ωB97M-V//r²SCAN+rVV10 run on amorphous WO₃ surface bearing 4.1 OH groups per square nanometer, a model of the native oxide on W metal, reaction C5H13O2Si* + H2O → C5H14O3Si + H* at a full inhibitor layer of trimethoxy(propyl)silane (bound by Si(nPr)(OMe)3 + H* → SiC5H13O2* + CH4O; 2.0 per nm²), 1.46 nm² cell (remark: r2SCAN+rVV10 missed its lab check on layers' densities and losses; one patch of a glass that a learned potential made) finished: activation energy Ea referenced to the adsorbed state = 0.97 eV, transition-state energy relative to the separated reactants = 0.65 eV, reaction energy with the products still adsorbed, referenced to the separated reactants = -0.14 eV, reaction energy from the separated reactants to the separated products = 1.08 eV, desorption energy E_des of the gas-phase product = 1.21 eV
rev-vdW-DF2//r²SCAN+rVV10 run on methylated amorphous SiO2 (a model of SiOCH), with 2.8 Si-CH3 and 1.4 OH per nm², carrying the product of O-H* + Mo(NMe2)4 → O-Mo(NMe2)3* + HNMe2, reaction Mo(NMe2)3* + H2 → MoH(NMe2)2* + HNMe2, 1.45 nm² cell (remark: not checked against measurements; a bond of the adsorbed molecule is much longer than in the gas; one patch of a glass that a learned potential made; the reference surface isn't in its lowest form; the reference surface relaxed to a lower form; the slab may have a lower form) finished: activation energy Ea referenced to the adsorbed state = 1.20 eV
optB88-vdW//r²SCAN+rVV10 run on amorphous InGaZnO₄ with 6.9 OH/nm², reaction O-H* + Ru(PhEt)(Et-chd) → O-Ru(PhEt)(Et-chd·H)* (Ru(PhEt)(Et-chd) = (1-ethyl-1,4-cyclohexadiene)(ethylbenzene)ruthenium), 1.16 nm² cell (remark: r2SCAN+rVV10 missed its lab check on barriers; a lower path may exist; crowded by its periodic images; one patch of a glass that a learned potential made; the slab has a lower form) finished: activation energy Ea referenced to the adsorbed state = 1.00 eV, transition-state energy relative to the separated reactants = -0.39 eV
optB88-vdW//r²SCAN+rVV10 run on pristine TiN(100), reaction [C8H17O3P]H* + Ru(EtCp)2 → [C8H17O3P]Ru(EtCp)* + EtCpH (Ru(EtCp)2 = bis(ethylcyclopentadienyl)ruthenium) at a full inhibitor layer of octylphosphonic acid (bound by OctPO3H2 → PC8H18O3* + ½ H2; 5.0 per nm²), less one molecule per cell,, 1.78 nm² cell (remark: not checked against measurements; a lower path may exist; from a constrained structure, not a true saddle; its electronic state is in doubt) finished: activation energy Ea referenced to the adsorbed state = 7.57 eV
optB88-vdW//r²SCAN+rVV10 run on amorphous HfO2 with 6.7 OH per nm², reaction C2F3O2* + H2O → CF3COOH + OH* at a full inhibitor layer of CF3COOH (bound by CF3COOH + OH* → C2O2F3* + H2O; 4.2 per nm²), 1.19 nm² cell (remark: r2SCAN+rVV10 missed its lab check on layers' densities and losses; a higher saddle may lie on the way; one patch of a glass that a learned potential made) finished: activation energy Ea referenced to the adsorbed state = 1.56 eV, transition-state energy relative to the separated reactants = 0.37 eV
optB88-vdW//r²SCAN+rVV10 run on native oxide of Co metal (wurtzite CoO(0001) model, 5.7 bridging OH groups per nm²), reaction O-H* + HfCp(NMe2)3 → O-Hf(NMe2)3* + CpH (HfCp(NMe2)3 = (cyclopentadienyl)tris(dimethylamido)hafnium), 1.40 nm² cell (remark: r2SCAN+rVV10 missed its lab check on barriers; a higher saddle may lie on the way; a lower path may exist; includes a rearrangement of the surface; this method nearly closes the oxide's gap) finished: activation energy Ea referenced to the adsorbed state = 0.78 eV
optB88-vdW//r²SCAN+rVV10 run on bare Co(0001) surface, reaction Ru(EtCp)(dmpd) → Ru(EtCp)* + dmpd* (Ru(EtCp)(dmpd) = (2,4-dimethylpentadienyl)(ethylcyclopentadienyl)ruthenium), 0.84 nm² cell (remark: r2SCAN+rVV10 missed its lab check on barriers; a lower, reacted state exists; crowded by its periodic images) finished: activation energy Ea referenced to the adsorbed state = 0.56 eV
HSE06-D3(BJ)//r²SCAN+rVV10 run on Si(100)-(2×1), with one OH and one H on each dimer, and every OH on the same side of the row, reaction Si-H* + Ru(tmm)(CO)3 → Si-Ru(CO)3(tmm·H)* (Ru(tmm)(CO)3 = tricarbonyl(trimethylenemethane)ruthenium), 1.18 nm² cell (remark: r2SCAN+rVV10 missed its lab check on barriers; from a constrained structure, not a true saddle) finished: activation energy Ea referenced to the adsorbed state = 1.70 eV, transition-state energy relative to the separated reactants = 1.08 eV
rev-vdW-DF2//r²SCAN+rVV10 run on amorphous RuO₂ film on Ru(0001) bearing 3.8 OH/nm² (model of the native oxide on Ru), reaction Ru(EtCp)2 → Ru(EtCp)* + EtCp* (Ru(EtCp)2 = bis(ethylcyclopentadienyl)ruthenium), 1.57 nm² cell (remark: r2SCAN+rVV10 missed its lab check on barriers; a lower path may exist; its electronic state is in doubt; one patch of a glass that a learned potential made; the saddle covers only part of the step) finished: activation energy Ea referenced to the adsorbed state = 1.78 eV, transition-state energy relative to the separated reactants = 0.75 eV
r²SCAN+rVV10 run on hydrogen-passivated Si₀.₅Ge₀.₅(100)-(2×1) surface with a single H on every dimer atom, reaction MoOCl4 → MoOCl3* + Cl* (opening one of the surface's Si-Ge bonds), 1.22 nm² cell (remark: this method missed its lab check on barriers; a lower path may exist; a spin crossing wasn't calculated; a structure isn't fully relaxed; an electron probably moves on adsorption; its electronic state is in doubt; one random arrangement of the alloy; other bonds change too) finished: activation energy Ea referenced to the adsorbed state = 0.88 eV
rev-vdW-DF2//r²SCAN+rVV10 run on bare Cu(110) surface, reaction MoCl5 → MoCl5* (between the inhibitors) at a full inhibitor layer of aniline (bound by aniline → C6H6N* + ½ H2; 3.7 per nm²), 1.08 nm² cell (remark: not checked against measurements; the adsorbed precursor is ionized, so this holds only at about one per cell; the top may be a constrained point on the way into the layer) finished: activation energy Ea referenced to the adsorbed state = 0.44 eV
RPBE//r²SCAN+rVV10 run on bare W(110), reaction C8H18O3P* → C8H18O2P* + O* at a full inhibitor layer of octylphosphonic acid (bound by OctPO3H2 → PC8H18O3* + ½ H2; 5.4 per nm²), 1.48 nm² cell (remark: r2SCAN+rVV10 missed its lab check on layers' densities and losses; an unconfirmed saddle; the saddle covers only part of the step) finished: activation energy = 1.59 eV
rev-vdW-DF2//r²SCAN+rVV10 run on model native oxide of Mo: a-MoO₃, 4.1 OH nm⁻², reaction O-H* + Hf(MeCp)2Me2 → O-Hf(MeCp)Me2* + MeCpH (Hf(MeCp)2Me2 = dimethylbis(methylcyclopentadienyl)hafnium), 1.46 nm² cell (remark: r2SCAN+rVV10 missed its lab check on barriers; from a constrained structure, not a true saddle; one patch of a glass that a learned potential made) finished: activation energy Ea referenced to the adsorbed state = 0.84 eV, transition-state energy relative to the separated reactants = 0.04 eV
ωB97M-V//r²SCAN+rVV10 run on amorphous Si3N4 with 4.3 NH2 and 4.3 NH per nm², carrying the product of N-H* + Ru(acac)2(CO)2 → N-Ru(acac)(CO)2* + Hacac, reaction Ru(acac)(CO)2* + H2 → RuH(CO)2* + Hacac, 2.33 nm² cell (remark: not checked against measurements; its edge-sharing tetrahedra may be unusually reactive; one patch of a glass that a learned potential made; the precursor's own reaction is doubtful; the slab has a lower form) finished: activation energy Ea referenced to the adsorbed state = 1.26 eV, transition-state energy relative to the separated reactants = 0.64 eV, reaction energy with the products still adsorbed, referenced to the separated reactants = -0.14 eV, reaction energy from the separated reactants to the separated products = 0.23 eV, desorption energy E_des of the gas-phase product = 0.37 eV
HSE06-D3(BJ)//r²SCAN+rVV10 run on amorphous Al₂O₃ with 7.2 OH/nm², reaction C8H11O2Si* + H* → C6H6 + C2H6O2Si* at a full inhibitor layer of trimethoxy(phenyl)silane (bound by SiPh(OMe)3 + H* → SiC8H11O2* + CH4O; 1.8 per nm²), 1.11 nm² cell (remark: r2SCAN+rVV10 missed its lab check on layers' densities and losses; one patch of a glass that a learned potential made; the slab has a lower form) finished: activation energy = 1.64 eV, ΔEr (gaseous product desorbed) = 1.46 eV
r²SCAN+rVV10 run on Ru(0001) with a (2×2) overlayer of 0.25 ML O in hcp hollow sites, reaction C3H9Si* → CH3* + C2H6Si* at a full inhibitor layer of (dimethylamino)trimethylsilane (bound by SiMe3(NMe2) → SiC3H9* + C2H6N*; 1.1 per nm²), 1.76 nm² cell (remark: this method missed its lab check on layers' densities and losses) finished: activation energy = 0.99 eV
optB88-vdW//r²SCAN+rVV10 run on amorphous Ta2O5 with 4.7 OH per nm², carrying the product of O-H* + RuCpEt(CO)2 → O-Ru(C5H5)(CO)2* + C2H6, reaction Ru(C5H5)(CO)2* + H2 → RuH(CO)2* + CpH, 1.27 nm² cell (remark: not checked against measurements; a higher saddle may lie on the way; one patch of a glass that a learned potential made; the slab has a lower form) finished: activation energy Ea referenced to the adsorbed state = 1.42 eV, transition-state energy relative to the separated reactants = 1.31 eV
ωB97M-V//r²SCAN+rVV10 run on hydroxylated monoclinic ZrO₂ (1̄11) surface with a bridging OH density of 4.5 nm⁻², reaction O-H* + Mo(cht)(CO)3 → O-Mo(CO)3(cht·H)* (Mo(cht)(CO)3 = tricarbonyl(cycloheptatriene)molybdenum), 1.33 nm² cell (remark: r2SCAN+rVV10 missed its lab check on barriers; a lower, reacted state exists; includes a rearrangement of the surface) finished: activation energy Ea referenced to the adsorbed state = 1.17 eV
optB88-vdW//r²SCAN+rVV10 run on Ge(100)-(2×1), with one H on each dimer atom, reaction Ge-H* + MoO2Cl2 → Ge-(MoO2Cl2·H)*, 1.28 nm² cell (remark: r2SCAN+rVV10 missed its lab check on barriers) finished: activation energy Ea referenced to the adsorbed state = 0.72 eV, transition-state energy relative to the separated reactants = 0.19 eV